## electron-impact ion-pair formation from gas-phase GaCl3(AsH3) giving GaCl2(AsH3)⁺ and Cl⁻
r2SCAN-D4//ωB97X-D3(BJ) results
remark: not checked against measurements
thermodynamic energy threshold E_thr at 0 K: 7.53 eV